Calculated properties

At the DFT-LDA level, BaCaHgP2 (P1) (P1 ordering, 50% unlike pairs) (remark: doubtful: it includes the strain energy of another functional's geometry) shows an energy relative to the ordered Cmc21 structure of 100.5 meV per atom.